First-principles data

Q: What does RPBE ΔSCF on r2SCAN+rVV10 geometries give for a Sn atom (bonded to 4 N, and to 2 Cu of the surface) of intact adsorbed Sn(NMe2)4 on bare Cu(111) (coverage 0.67 per nm²) (remark: not checked against measurements; partly dissociated, with a bond stretched by over 18%; at best metastable, as a reacted form is lower)?
A: The core-level Sn 3d5/2 binding-energy shift (relative to Sn bonded to 4 N in gaseous Sn(NMe2)4, after adding the adsorbate-free surface's work function) is -1.66 eV.

Q: What does rev-vdW-DF2 give for IrH(CO)₄ on the (111) surface of iridium precovered with 5.8 CO species per nm² (supercell area of 1.03 nm²) (remark: the layer rearranges into a higher form than its reference, and a lower one may exist; an adsorbed state may be short-lived; it may split as it lands)?
A: The net Bader charge on the adsorbate is -0.20 e, the work function change on adsorption is -0.23 eV and the highest harmonic wavenumber of the adsorbate is 2082 cm-1.

Task: estimate the rev-vdW-DF2 result for an ordered monolayer of the carboxylic acid C7H6O2 (R-COOH → RCOO* + H*, R = phenyl, H* on a surface anion) on bare Ga₂O₃(010) in its β phase (remark: this kind of calculation missed its lab check).
Answer: packing density with the lowest energy per molecule (out of 1.46, 2.91 and 4.37) 1.46 molecules/nm²

Q: What does RPBE give for Ru in place of Sc at the Al₃Sc(111) / TaN(0001) (WC-type, N-terminated) coincidence interface (one solute atom per 0.87 nm², with TaN strained -1.6% and -1.6% to fit a 1:4 surface-cell match at 0° rotation) (remark: not checked against measurements; an idealized interface, with no sites tried inside the TaN)?
A: The segregation energy from a substitutional site in bulk Al3Sc (negative if bound) (most stable site) is -0.36 eV.

Task: estimate the DFT (r2SCAN) result for an O atom (bonded to 2 Ga and 1 Zn; 3.68 Å from the defect) at an O vacancy holding two H (charge +2; as one H on metal and a hydroxyl; the missing O was bonded to 1 In, 1 Ga and 1 Zn; nearest metals Zn at 1.9 Å, Ga at 2.1 Å, In at 2.9 Å, Ga at 3.3 Å and Ga at 3.3 Å) in non-crystalline In–Ga–Zn oxide with [In]:[Ga]:[Zn] = 1:2:1 (remark: such values missed their lab check; a learned potential made the glass).
Answer: quadrupole coupling C_Q of ¹⁷O 5.55 MHz and field-gradient asymmetry η 0.77

Task: estimate the r2SCAN on HSE06 geometries result for the (Ca_Al–Ge_Al) defect complex in α-Al₂O₃ [R3̄c] (charge +2, spin 1, about C1 symmetry, nucleus: O with 3 Al at 1.86 to 1.93 Å and 1 Ca at 2.14 Å, 2.14 Å from the atom with the most spin) (remark: in a test radical the isotropic part was over 25% off the all-electron value).
Answer: isotropic ¹⁷O hyperfine coupling a -39.1 MHz and axial ¹⁷O hyperfine coupling b (A∥ = a + 2b) -31.4 MHz

Task: estimate the r2SCAN+rVV10 result for SiH₂Cl₂ on a 2×2 GaAs(100) surface terminated in As dimers, one H per dimer (adsorbed as the whole molecule, 0.78 per square nanometre).
Answer: shortest nonbonded distance from adsorbate Si to surface As 3.70 Å, largest change in Si-Cl bond length on adsorption 0.009 Å and largest change in Si-H bond length on adsorption -0.003 Å

Task: estimate the DFT (r2SCAN) result for Ga vacancy (V_Ga) near the heterojunction of pseudomorphic Al₀.₅Ga₀.₅N with GaN(0001) (depth 3.6 Å in GaN, interface 1 = Ga-polar (0001) GaN meeting Al₀.₅Ga₀.₅N, 4 N nearest neighbours) (remark: one site in one model; the defect moves or rebonds away from this site; the same calculation in HSE06 missed its lab check).
Answer: transition level above valence band of GaN (+3/0) 0.11 eV

Task: estimate the rev-vdW-DF2 result for CuI adsorbed on Al/Cu-terminated θ-CuAl₂(101).
Answer: zero-point energy change on adsorption 0.02 eV, net Bader charge on the adsorbate -1.32 e, work function change on adsorption (one adsorbate per 1.41 nm²) -0.03 eV and highest harmonic wavenumber of the adsorbate 174 cm-1

Q: What does DFT (LDA) give for perovskite CaTiO3 with 1 In for Ti and 1 interstitial H in 8 formula units (lowest arrangement found, stress-free, space group P1, pseudocubic axes a ≤ b ≤ c) (remark: not checked against measurements)?
A: The lattice constant a is 3.791 Å, the lattice constant b is 3.811 Å, the lattice constant c is 3.813 Å, the volume per formula unit is 55.08 Å³, the mean bond angle at the anions that join octahedra is 150.4 degrees and the largest deviation of a cell angle from 90° is 1.8 degrees.

Q: What does HISS give for the (Sn_Si–Te_Si) defect complex in diamond cubic Si (total magnetic moment 1 μB for q = +1 and 0 μB for q = 0) (remark: depends on the cell's size)?
A: The mass-weighted displacement ΔQ between the charge states (+1/0) is 0.31 amu^½ Å and the largest displacement of an atom between the charge states (+1/0) is 0.02 Å.

Task: estimate the r2SCAN+rVV10 result for a free-standing (001) slab of monoclinic (P21/c) HfO₂ with 6 cation layers (2×1 cell, bare, 2 In on Hf sites and 1 O vacancy per 53 Å² cell, dopants in the middle layers) (remark: not checked against measurements).
Answer: solution energy (taking up bixbyite In2O3 and giving off monoclinic HfO2) 1.043 eV per In and magnitude of the change on doping in the vacuum-level step 0.51 eV

Q: What does r2SCAN-D4/SMD//B3LYP-D4 give for the aqueous cleavage of the Ge-Ge bond of Ge(OGeH3)(GeH3)2-GeH3 (a cluster model of germanium under its native oxide) by F⁻ (extra explicit H2O: 3, etchant: 1 mol/L, pathway: direct, no adduct) (remark: this method missed its lab check; no saddle was found, so a constrained structure stands in for it)?
A: The Gibbs energy of the first transition state relative to the separated reactants (Ge-F forms and Ge-Ge breaks, 25 °C) is 118.8 kJ/mol.

Task: estimate the hybrid DFT (HSE06) result for interstitial Mo in Zn4SeS3 [P-43m] (an ordered alloy, with the pure elements as reservoirs) (remark: a lower state may be missing; a hybrid suits this metal reservoir poorly; not checked against measurements).
Answer: formation energy with Fermi level in mid gap 3.84 eV, most stable charge with Fermi level in mid gap 2 e, formation energy with Fermi level at valence band top (charge +3) 0.07 eV, formation energy with Fermi level at valence band top (charge +2) 0.80 eV, formation energy with Fermi level at valence band top (charge +1) 2.43 eV and formation energy with Fermi level at valence band top (charge 0) 4.98 eV

Q: What does rev-vdW-DF2//r2SCAN+rVV10 give for the etch reaction MgF2(s) + 2 Htfac(g) → Mg(tfac)2(g) + 2 HF(g) (tfac = trifluoroacetylacetonate) of MgF₂(s) [P42/mnm] (remark: only r2SCAN+rVV10 has a lab check's verdict)?
A: The overall reaction energy per atom removed is 2.38 eV.

Task: estimate the HSE06 on r2SCAN geometries result for the nearest metal to an H on metal at interstitial H (charge -1) in indium gallium oxide (amorphous, 1 In per 2 Ga) (remark: such values missed their lab check, which had only other elements; a learned potential made the glass; some sites include a lasting rearrangement of the glass; most sites probably have a lower form).
Answer: size of the quadrupole coupling C_Q of ¹¹⁵In (mean over 10 sites where that is In) 289 MHz, size of the quadrupole coupling C_Q of ¹¹⁵In (lowest of 10 sites where that is In) 213 MHz, size of the quadrupole coupling C_Q of ¹¹⁵In (highest of 10 sites where that is In) 413 MHz, scatter (1σ) of the size of the quadrupole coupling C_Q of ¹¹⁵In (over 10 sites where that is In) 67 MHz, size of the quadrupole coupling C_Q of ¹¹⁵In (mean over the 3 sites where it's bonded to 4 O and 1 H) 253 MHz and size of the quadrupole coupling C_Q of ¹¹⁵In (mean over the 6 sites where it's bonded to 5 O and 1 H) 287 MHz